First-principles data

We ran PBEsol+DMFT on Cr2Se2ClI (space group Pmm2) (+1% biaxial strain in the (001) plane) and found that its largest persistent d-electron local moment in the paramagnet is 3.278 Bohr magnetons and its largest instantaneous d-electron local moment is 3.478 Bohr magnetons.
When AlCo2Ge (space group Fm-3m) is calculated with PBEsol+DMFT, the largest persistent d-electron local moment in the paramagnet is 0.332 Bohr magnetons, the largest instantaneous d-electron local moment is 1.342 Bohr magnetons and the quasiparticle mass renormalization is 1.649.
When ordered Hf0.75Ti0.25Se1.25Te0.75 (space group P3m1) is calculated with PBEsol+DMFT, the largest persistent d-electron local moment in the paramagnet is 0.093 Bohr magnetons, the largest instantaneous d-electron local moment is 1.494 Bohr magnetons and the quasiparticle mass renormalization is 1.084.
We ran PBEsol+DMFT on MnPt7 (space group I4/mmm) (+1.5% strain along [110], no Poisson relaxation) and found that its largest persistent d-electron local moment in the paramagnet is 3.966 Bohr magnetons and its largest instantaneous d-electron local moment is 4.069 Bohr magnetons.
We ran PBEsol+DMFT on manganese(II) pyrophosphate (space group P2_1/c) and found that its largest persistent d-electron local moment in the paramagnet is 4.873 Bohr magnetons and its largest instantaneous d-electron local moment is 4.885 Bohr magnetons.
We ran PBEsol+DMFT on ordered TiAuAl0.5Ga0.5 (space group P-4m2) and found that its largest persistent d-electron local moment in the paramagnet is 0.060 Bohr magnetons and its largest instantaneous d-electron local moment is 1.635 Bohr magnetons.
We ran PBEsol+DMFT on BaCo4P4Y (space group P4/mmm) (3 GPa) and found that its largest persistent d-electron local moment in the paramagnet is 0.233 Bohr magnetons, its largest instantaneous d-electron local moment is 1.386 Bohr magnetons and its quasiparticle mass renormalization is 1.392.
We ran PBEsol+DMFT on CuAl2-type dimolybdenum boride and found that its largest persistent d-electron local moment in the paramagnet is 0.052 Bohr magnetons, its largest instantaneous d-electron local moment is 1.735 Bohr magnetons and its quasiparticle mass renormalization is 1.096.
When GeMoO4 (space group I4_1md) is calculated with PBEsol+DMFT, the largest persistent d-electron local moment in the paramagnet is 1.711 Bohr magnetons and the largest instantaneous d-electron local moment is 2.149 Bohr magnetons.
We ran PBEsol+DMFT on CuP2MoSe6 (space group C2/c) and found that its largest persistent d-electron local moment in the paramagnet is 2.699 Bohr magnetons and its largest instantaneous d-electron local moment is 2.971 Bohr magnetons.
We ran PBEsol+DMFT on BaRhPO6 (space group P-31c) and found that its largest persistent d-electron local moment in the paramagnet is 1.277 Bohr magnetons and its largest instantaneous d-electron local moment is 1.809 Bohr magnetons.
We ran PBEsol+DMFT on Co4Rh (space group I4/m) and found that its largest persistent d-electron local moment in the paramagnet is 0.701 Bohr magnetons, its largest instantaneous d-electron local moment is 1.624 Bohr magnetons and its quasiparticle mass renormalization is 2.076.
When P4V3W (space group Pm) is calculated with PBEsol+DMFT, the largest persistent d-electron local moment in the paramagnet is 0.219 Bohr magnetons, the largest instantaneous d-electron local moment is 1.869 Bohr magnetons and the quasiparticle mass renormalization is 1.253.
We ran PBEsol+DMFT on BaO6RhS (space group P312) and found that its largest persistent d-electron local moment in the paramagnet is 0.781 Bohr magnetons and its largest instantaneous d-electron local moment is 1.404 Bohr magnetons.
We ran PBEsol+DMFT on Hg3Mn3S4Te2 (space group P3m1) (keeping the Zn3Hg3S4Te2 lattice) and found that its largest persistent d-electron local moment in the paramagnet is 4.543 Bohr magnetons and its largest instantaneous d-electron local moment is 4.584 Bohr magnetons.
We ran PBEsol+DMFT on MnCo5Ga6 (space group Cmmm) and found that its largest persistent d-electron local moment in the paramagnet is 1.419 Bohr magnetons, its largest instantaneous d-electron local moment is 2.307 Bohr magnetons and its quasiparticle mass renormalization is 2.032.
When Pd2Au2Al (space group I4/mmm) is calculated with PBEsol+DMFT, the largest persistent d-electron local moment in the paramagnet is 0.008 Bohr magnetons, the largest instantaneous d-electron local moment is 0.663 Bohr magnetons and the quasiparticle mass renormalization is 1.009.
When C2N3Ti5 (space group Immm) (+3% (001) biaxial strain) is calculated with PBEsol+DMFT, the largest persistent d-electron local moment in the paramagnet is 0.123 Bohr magnetons, the largest instantaneous d-electron local moment is 1.469 Bohr magnetons and the quasiparticle mass renormalization is 1.157.
When Co2Fe5Sn (space group I4/mmm) is calculated with PBEsol+DMFT, the largest persistent d-electron local moment in the paramagnet is 2.317 Bohr magnetons and the largest instantaneous d-electron local moment is 2.594 Bohr magnetons.
We ran PBEsol+DMFT on Ca2O6RuTa (space group C2/m) and found that its largest persistent d-electron local moment in the paramagnet is 0.897 Bohr magnetons and its largest instantaneous d-electron local moment is 1.365 Bohr magnetons.
We ran PBEsol+DMFT on F6PdSr (space group R-3m) and found that its largest persistent d-electron local moment in the paramagnet is 0.065 Bohr magnetons and its largest instantaneous d-electron local moment is 1.012 Bohr magnetons.
When MnO6PbW (space group P312) (keeping the BaMnWO6 lattice) is calculated with PBEsol+DMFT, the largest persistent d-electron local moment in the paramagnet is 2.972 Bohr magnetons and the largest instantaneous d-electron local moment is 3.172 Bohr magnetons.
When Fe12NiPd3 (space group Pm-3m) is calculated with PBEsol+DMFT, the largest persistent d-electron local moment in the paramagnet is 2.509 Bohr magnetons and the largest instantaneous d-electron local moment is 2.740 Bohr magnetons.
We ran PBEsol+DMFT on pentavanadium octasulfide (space group C2/m) (+1% (100) biaxial strain) and found that its largest persistent d-electron local moment in the paramagnet is 2.110 Bohr magnetons, its largest instantaneous d-electron local moment is 2.493 Bohr magnetons and its quasiparticle mass renormalization is 2.419.